Simulation summary

When tin on the germanium site (SnGe) in ordered Sn₀.₅Ge₀.₅O₂ (space group No. 109) (growth conditions giving the lowest defect formation energy) is calculated with r²SCAN with HSE06 band edges, the formation energy at the VBM for charge state 0 is 0.05 eV.

When Zr on Tb's site in TbPO4 (space group I41/amd) is calculated with r²SCAN with HSE06 band edges, the number of unpaired electrons outside 4f shells in charge state +1 is 0.00, the number of unpaired electrons outside 4f shells in charge state 0 is 1 and the number of unpaired electrons outside 4f shells in charge state -1 is 2.

We ran r²SCAN+rVV10 with HSE06 band edges on a substitutional phosphorus impurity at the sulfur site (PS) in RbYS₂ (space group No. 166) and found that its ZPL energy for electron capture by the 0 charge state is 1.91 eV, its Franck–Condon shift for electron capture at charge 0 is 0.56 eV, its average vibrational quantum for electron capture by a centre of charge 0 is 26 meV, its lower bound on the Huang–Rhys factor S for electron capture in charge state 0 is 21.2, its classical barrier for electron capture by multiphonon emission at a center of charge 0 is 0.81 eV and its emission maximum assuming radiative electron capture by a center of charge 0 is 1.35 eV.

We ran HSE06 hybrid DFT on a (011̄1)-oriented surface of Ba₃Ta₂VO₉ (space group No. 164) (outermost layer Ba₃O₃, subsurface Ta₂VO₆, from the bulk band edges) (remark: The ionisation energy lies outside the usual range, so it may be wrong) and found that its electron affinity χ is -0.33 eV.

We ran r2SCAN meta-GGA on a dilute Si impurity in cubic ScB₁₂ (remark: it replaces B; with a chemical potential of -0.02 eV for the replaced atom) and found that its solution energy relative to the elemental solute is 1.41 eV.

We ran r2SCAN meta-GGA on SrO₂ (space group No. 139) and found that its ΔE_f is -2.09 eV per atom. Experimentally, it has a formation enthalpy of -641.42 kJ/mol (298 K).

We ran HSE06 hybrid DFT on F on O's site next to O on N's site in Si2N2O (space group Cmc21) and found that its metastable (2+/+) thermodynamic transition level above the valence band edge is 3.79 eV, its metastable (2+/+) thermodynamic transition level below the conduction band edge is 2.82 eV, its metastable (+/0) thermodynamic transition level above the valence band edge is 1.38 eV, its metastable (+/0) thermodynamic transition level below the conduction band edge is 5.22 eV, its metastable (0/-) thermodynamic transition level above the valence band edge is 5.82 eV and its metastable (0/-) thermodynamic transition level below the conduction band edge is 0.78 eV.

When interstitial S in Bi3In5S12 (space group C2/m) is calculated with r²SCAN with HSE06 band edges (remark: further charges may be stable), the (5+/4+) thermodynamic transition level above the valence band edge is 0.38 eV, the (5+/4+) thermodynamic transition level below the conduction band edge is 1.71 eV, the (4+/2+) thermodynamic transition level above the valence band edge is 0.74 eV, the (4+/2+) thermodynamic transition level below the conduction band edge is 1.35 eV, the (2+/0) thermodynamic transition level above the valence band edge is 1.39 eV and the (2+/0) thermodynamic transition level below the conduction band edge is 0.70 eV.

When N on S's site in AgIn5S8 (space group F-43m) (site 16e at 0.38 0.38 0.38, in the growth that favours it most) is calculated with r²SCAN with HSE06 band edges, the formation energy at the VBM for charge state +3 is 2.46 eV, the formation energy at the VBM for charge state +2 is 2.54 eV, the formation energy at the VBM for charge state 0 is 3.47 eV and the formation energy at the VBM for charge state -1 is 3.65 eV.

When a (001)-oriented surface of ZnRuO₄ (space group No. 13) (outermost layer O, subsurface O and ZnRu) is calculated with r2SCAN meta-GGA, the perpendicular relaxation of the outermost oxygen atoms away from the slab's central plane is 0.49 Å.

We ran r2SCAN meta-GGA on a (0001)-oriented surface of YIr₃ (space group No. 166) (outermost layer a half layer of Ir, subsurface Y) and found that its perpendicular relaxation of the outermost iridium atoms away from the slab's central plane is -0.08 Å.

When a dilute Ca solute on Ta's site in rock-salt TaC (space group Fm-3m) is calculated with r2SCAN meta-GGA, the ΔH_sol at saturation is 0.69 eV and the volume change ΔV is 4.7 Å³ per solute atom.

We ran r²SCAN with HSE06 band edges on Mg on Ga's site in MgGaF5 (space group C2221) (remark: further charges may be stable) and found that its free-to-bound emission linewidth at 300 K (electron capture in charge state 0) is 0.84 eV.

When a random alloy of Cu2ZnSi0.625Ge0.375S4 (space group Pmn21) is calculated with r2SCAN meta-GGA, the ΔE_f is -0.63 eV per atom.

We ran r²SCAN with HSE06 band edges on a vacancy on the calcium sublattice (VCa) in Ca₂PtSnO₆ (space group No. 14) (remark: further charges may be stable) and found that its free-to-bound emission linewidth at 300 K (electron capture in charge state -1) is 0.48 eV.

We ran r2SCAN meta-GGA on a (112̄0)-oriented surface of Ag₆VF₁₂ (space group No. 148) (outermost layer Ag, subsurface F and AgF) and found that its work function φ is 6.19 eV.